We ran r2SCAN+rVV10 on Li₃AgGe in P-6m2, #187 and found that its volume is 18.4 Å³ per atom.

When Cs2BeMn2Te4 in P42/nnm is calculated with r2SCAN+rVV10, the volume is 33.9 Å³ per atom.